First-principles data

We ran r2SCAN+U on VCrLiO4 [No. 74] and found that its shortest V–O distance is 1.88 Å, its shortest Li–O distance is 1.95 Å and its shortest Cr–O distance is 1.98 Å. We ran DFT (r2SCAN) on BiZr2S [No. 160] and found that its volume is 21.6 Å³/atom. We ran DFT (r2SCAN) on CoMn2 [No. 139] and found that its shear elastic modulus is 92.7 GPa, its elastic modulus is 222 GPa, its Poisson's ratio is 0.20, its mass per unit volume is 7.45 g/cm³, its incompressibility K is 122 GPa and its A^U is 0.56. When PdAgCl3 [No. 12] is calculated with r2SCAN+rVV10 shifted to the HSE06 gap, the calculated absorption threshold measured from the band-gap energy is 0.20 eV, the photon energy hν at the 10 per micron onset of direct absorption is 2.65 eV, the direct optical absorption coefficient α at λ = 589 nm is 0.22 per μm and the maximum theoretical PV efficiency for a 0.5-micrometer-thick absorber (direct absorption only) is 17.7 %.